First-principles data

hybrid DFT (HSE06) gives a gold atom occupying a gallium lattice site in α-gallium oxide (dopant: Au, 6.25%) a lattice constant a of 5.017 Å, a lattice constant c of 13.53 Å, a mean distance from the doped site to its 6 nearest neighbours of 2.149 Å and a change in volume per atom of 2.145 %. DFT (PBEsol) gives CuPtFe [Imm2] a lattice constant a of 2.678 Å, a lattice constant b of 3.655 Å, a lattice constant c of 7.829 Å, a density of 13.63 g/cm³, a mean distance to the nearest neighbour of 2.593 Å and a shortest distance between two atoms of 2.588 Å. DFT (r2SCAN) gives Nb4Ta2CN5 [P-6m2] a lattice constant a of 2.965 Å and a lattice constant c of 17.23 Å. DFT (r2SCAN) predicts that silver lanthanum molybdate [I-4] has a lattice constant a of 5.372 Å, a lattice constant c of 11.57 Å, a density of 5.639 g/cm³, a mean distance to the nearest neighbour of 1.902 Å and a mean distance from Mo to its 4 nearest neighbours of 1.781 Å.